Calculated properties

BaPt<sub>2</sub>Ga<sub>5</sub> in Immm, No. 71, neutral missing gallium atom (VGa) | r2SCAN | change in net magnetic moment per vacancy: 0.00 μ_B